Computed values

crystal	functional	site-to-nucleus distance of the largest interstitial site [Å]
Σ13 (320)[001] STGB in CsCl-type IrAl	DFT-r2SCAN	2.21